Task: estimate the DFT (r2SCAN) result for Sc3O2Se2 [C2/m].
Answer: reflectance (450 nm) 19 %, reflectance (550 nm) 12 %, reflectance (633 nm) 11 % and reflectance (650 nm) 11 %

Q: What does DFT (r2SCAN) give for monoclinic Rb<sub>3</sub>Cu<sub>8</sub>S<sub>6</sub> [C2/m, #12]?
A: The reflectance (450 nm) is 26 %, the reflectance (550 nm) is 22 %, the reflectance (633 nm) is 21 % and the reflectance (650 nm) is 21 %.

Q: What does DFT (r2SCAN) give for tetragonal TiPd<sub>8</sub> [I4/mmm, #139]?
A: The reflectance (450 nm) is 68 %, the reflectance (550 nm) is 65 %, the reflectance (633 nm) is 65 % and the reflectance (650 nm) is 66 %.

Q: What does DFT (r2SCAN) give for tetragonal La<sub>2</sub>Pt<sub>3</sub>ZnAl<sub>4</sub> [P-4m2, #115]?
A: The reflectance (450 nm) is 52 %, the reflectance (550 nm) is 56 %, the reflectance (633 nm) is 59 % and the reflectance (650 nm) is 61 %.

Q: What does DFT (r2SCAN) give for monoclinic Hf<sub>8</sub>C<sub>3</sub>N<sub>2</sub> [C2/m, #12]?
A: The reflectance (450 nm) is 44 %, the reflectance (550 nm) is 49 %, the reflectance (633 nm) is 50 % and the reflectance (650 nm) is 50 %.

Task: estimate the DFT (r2SCAN) result for tetragonal Sc<sub>2</sub>ZrGa<sub>2</sub> [P4/mbm, #127].
Answer: reflectance (450 nm) 41 %, reflectance (550 nm) 40 %, reflectance (633 nm) 49 % and reflectance (650 nm) 51 %

Task: estimate the DFT (r2SCAN) result for tetragonal CaCu<sub>9</sub>Ge<sub>4</sub> [I4/mcm, #140].
Answer: reflectance (450 nm) 56 %, reflectance (550 nm) 66 %, reflectance (633 nm) 66 % and reflectance (650 nm) 65 %

Q: What does DFT (r2SCAN) give for cubic Fe<sub>7</sub>Zn [Fm-3m, #225]?
A: The reflectance (450 nm) is 51 %, the reflectance (550 nm) is 58 %, the reflectance (633 nm) is 61 % and the reflectance (650 nm) is 62 %.

Task: estimate the DFT (r2SCAN) result for tetragonal Ca<sub>2</sub>Ir<sub>3</sub>PdSn<sub>4</sub> [P-4m2, #115].
Answer: reflectance (450 nm) 46 %, reflectance (550 nm) 54 %, reflectance (633 nm) 62 % and reflectance (650 nm) 64 %

Q: What does DFT (r2SCAN) give for hexagonal Ti<sub>5</sub>Cu [P-62m, #189]?
A: The reflectance (450 nm) is 54 %, the reflectance (550 nm) is 59 %, the reflectance (633 nm) is 61 % and the reflectance (650 nm) is 60 %.

Task: estimate the r²SCAN+rVV10 result for monoclinic Sc<sub>6</sub>Bi<sub>5</sub>Te [C2/m, #12].
Answer: reflectance (450 nm) 46 %, reflectance (550 nm) 44 %, reflectance (633 nm) 45 % and reflectance (650 nm) 44 %

Task: estimate the DFT (r2SCAN) result for hexagonal YNi<sub>2</sub>Pt<sub>3</sub> [P6/mmm, #191].
Answer: reflectance (450 nm) 60 %, reflectance (550 nm) 62 %, reflectance (633 nm) 65 % and reflectance (650 nm) 66 %

Q: What does DFT (r2SCAN) give for orthorhombic Sc<sub>6</sub>Rh<sub>5</sub>Ag [Immm, #71]?
A: The reflectance (450 nm) is 30 %, the reflectance (550 nm) is 43 %, the reflectance (633 nm) is 56 % and the reflectance (650 nm) is 57 %.

Q: What does DFT (r2SCAN) give for orthorhombic Er<sub>2</sub>ReC<sub>2</sub> [Pnma, #62]?
A: The reflectance (450 nm) is 43 %, the reflectance (550 nm) is 42 %, the reflectance (633 nm) is 43 % and the reflectance (650 nm) is 43 %.

Task: estimate the DFT (r2SCAN) result for orthorhombic ordered Ba<sub>0.5</sub>Sr<sub>0.5</sub>In<sub>0.5</sub>Ga<sub>0.5</sub> [Amm2, #38].
Answer: reflectance (450 nm) 48 %, reflectance (550 nm) 50 %, reflectance (633 nm) 46 % and reflectance (650 nm) 46 %

Q: What does DFT (r2SCAN) give for cubic ZrCd<sub>3</sub> [Pm-3m, #221]?
A: The reflectance (450 nm) is 37 %, the reflectance (550 nm) is 41 %, the reflectance (633 nm) is 42 % and the reflectance (650 nm) is 42 %.

Q: What does r²SCAN+rVV10 give for monoclinic La<sub>6</sub>Ge<sub>2</sub>SiSe<sub>3</sub> [C2/m, #12]?
A: The reflectance (450 nm) is 34 %, the reflectance (550 nm) is 29 %, the reflectance (633 nm) is 31 % and the reflectance (650 nm) is 32 %.

Q: What does DFT (r2SCAN) give for lacunar spinel GaV<sub>4</sub>Se<sub>8</sub> [F-43m, #216]?
A: The reflectance (450 nm) is 38 %, the reflectance (550 nm) is 41 %, the reflectance (633 nm) is 39 % and the reflectance (650 nm) is 40 %.

Task: estimate the DFT (r2SCAN) result for hexagonal ScZr<sub>2</sub>Al<sub>6</sub> [P6/mmm, #191].
Answer: reflectance (450 nm) 47 %, reflectance (550 nm) 46 %, reflectance (633 nm) 49 % and reflectance (650 nm) 50 %

Q: What does DFT (r2SCAN) give for hexagonal BaCu<sub>2</sub>Au<sub>3</sub> [P6/mmm, #191]?
A: The reflectance (450 nm) is 43 %, the reflectance (550 nm) is 53 %, the reflectance (633 nm) is 64 % and the reflectance (650 nm) is 67 %.

Task: estimate the DFT (r2SCAN) result for trigonal Au<sub>3</sub>Sn<sub>2</sub> [P-3m1, #164].
Answer: reflectance (450 nm) 76 %, reflectance (550 nm) 76 %, reflectance (633 nm) 76 % and reflectance (650 nm) 76 %

Q: What does DFT (r2SCAN) give for FeCu3 [R-3m]?
A: The reflectance (450 nm) is 55 %, the reflectance (550 nm) is 58 %, the reflectance (633 nm) is 64 % and the reflectance (650 nm) is 66 %.

Task: estimate the DFT (r2SCAN) result for monoclinic CuAu<sub>6</sub>Zn<sub>2</sub> [C2/m, #12].
Answer: reflectance (450 nm) 50 %, reflectance (550 nm) 71 %, reflectance (633 nm) 87 % and reflectance (650 nm) 88 %

Task: estimate the DFT (r2SCAN) result for LaSc2Ag [P4/mmm].
Answer: reflectance (450 nm) 61 %, reflectance (550 nm) 61 %, reflectance (633 nm) 55 % and reflectance (650 nm) 55 %

Q: What does DFT (r2SCAN) give for cubic YbPdH<sub>3</sub> [Pm-3m, #221]?
A: The reflectance (450 nm) is 30 %, the reflectance (550 nm) is 31 %, the reflectance (633 nm) is 25 % and the reflectance (650 nm) is 27 %.

Task: estimate the DFT (r2SCAN) result for CeCuGe [P63/mmc].
Answer: reflectance (450 nm) 39 %, reflectance (550 nm) 45 %, reflectance (633 nm) 51 % and reflectance (650 nm) 51 %

Task: estimate the DFT (r2SCAN) result for cubic Ti<sub>3</sub>Ni [Pm-3n, #223].
Answer: reflectance (450 nm) 48 %, reflectance (550 nm) 65 %, reflectance (633 nm) 67 % and reflectance (650 nm) 66 %

Task: estimate the DFT (r2SCAN) result for orthorhombic LaAu<sub>3</sub>Ga<sub>3</sub> [Pmmn, #59].
Answer: reflectance (450 nm) 56 %, reflectance (550 nm) 54 %, reflectance (633 nm) 61 % and reflectance (650 nm) 62 %

Task: estimate the DFT (r2SCAN) result for NbPd2Pt5 [I4/mmm].
Answer: reflectance (450 nm) 61 %, reflectance (550 nm) 65 %, reflectance (633 nm) 67 % and reflectance (650 nm) 67 %

Task: estimate the DFT (r2SCAN) result for cubic AgZr<sub>4</sub>S<sub>8</sub> [F-43m, #216].
Answer: reflectance (450 nm) 35 %, reflectance (550 nm) 32 %, reflectance (633 nm) 27 % and reflectance (650 nm) 27 %

Q: What does DFT (r2SCAN) give for Nb2AlB6 [P6/mmm]?
A: The reflectance (450 nm) is 51 %, the reflectance (550 nm) is 55 %, the reflectance (633 nm) is 59 % and the reflectance (650 nm) is 59 %.

Q: What does DFT (r2SCAN) give for orthorhombic La<sub>3</sub>Ga<sub>3</sub>Al<sub>8</sub> [Immm, #71]?
A: The reflectance (450 nm) is 64 %, the reflectance (550 nm) is 63 %, the reflectance (633 nm) is 64 % and the reflectance (650 nm) is 64 %.